Calculated properties

Hg3PbS2Se2 (Cmm2, no. 35) was studied in DFT (PBEsol), where its mean electron effective mass equals 0.37 electron masses. Within mBJ, Cu2ScAlSe4 (I-42m, no. 121) is found to have a mean electron effective mass of 1.16 electron masses. Ca2BiNbO6 (C2/m, no. 12) was studied in TASK, where its mean electron effective mass equals 0.52 electron masses. Within vdW-DF2, Sc2Hg3Sb4 (P-43m, no. 215) (+2.4% uniaxial strain parallel to [110]) is found to have a mean electron effective mass of 0.26 electron masses. Mg2CuAlS4 (I-42m, no. 121) was studied in DFT (r2SCAN), where its mean electron effective mass equals 0.25 electron masses. C10H8Br2Cl2N2Pt (P-1, no. 2) was studied in r2SCAN+D3(BJ), where its mean electron effective mass equals 3.25 electron masses. Cu2ZnHfS4 (Pmn2_1, no. 31) was studied in DFT (r2SCAN) (remark: doubtful), where its mean electron effective mass equals 1.11 electron masses. Within DFT (PBEsol), gamma-MgH2 (Pbcn) (+1.6% uniaxial strain along [010], other dimensions held) is found to have a mean electron effective mass of 0.51 electron masses. cubic Ba2BiTaO6 (Fm-3m, no. 225) was studied in DFT (r2SCAN), where its mean electron effective mass equals 0.78 electron masses. AgZnAlSe3 (Cm) (Cm order with 57% unlike pairs) was studied in GAM, where its mean electron effective mass equals 0.13 electron masses. Within DFT (PBEsol), Ruddlesden-Popper Ba2ZrO4 (remark: doubtful) is found to have a mean electron effective mass of 0.52 electron masses. Within r2SCAN+rVV10, r-boron nitride (at 1.5 gigapascals) is found to have a mean electron effective mass of 0.47 electron masses. ordered In0.5Ga0.5P0.75As0.25 (Pm, no. 6) (+0.75% (001) biaxial strain) was studied in r2SCAN+rVV10, where its mean electron effective mass equals 0.09 electron masses. Within DFT (r2SCAN), Te2SeSO8 (Cm, no. 8) (ε = +1% along [010], all other strain components zero) is found to have a mean electron effective mass of 0.54 electron masses. Within rSCAN, CsAu (cesium auride) (Pm-3m, no. 221) (at 4 gigapascals) is found to have a mean electron effective mass of 0.21 electron masses. BaCa2CdSi2O8 (P-3m1) (on the lattice of BaCa2MgSi2O8) was studied in DFT (PBEsol), where its mean electron effective mass equals 0.42 electron masses.